With LAK on r²SCAN geometries, we obtain for a Zn atom (bonded to 4 O at 1.95 to 2.09 Å) in amorphous Ga-Zn oxide (Ga:Zn = 2:1) (defect-free, quenched sample 7) (remark: such values missed their lab check; a learned potential made the glass) a C_Q(⁶⁷Zn) of 34.0 MHz.
With HSE06, we obtain for the Be_C-Be_C associate in cubic diamond (C) (charge +1, spin 1/2, about Cs symmetry, nucleus: C with 3 C at 1.51 to 1.52 Å and 1 Be at 1.80 Å, with the most spin) an A_iso(¹³C) of 91.9 MHz, a dipolar ¹³C hyperfine coupling constant T (A∥ = a_iso + 2T) of 37.1 MHz, a Voronoi spin population of the atom of 0.308 electrons, a s-projected spin magnetization within the atom's PAW sphere of 0.019 electrons and a Np↑ − Np↓ in the atom's PAW sphere of 0.201 electrons.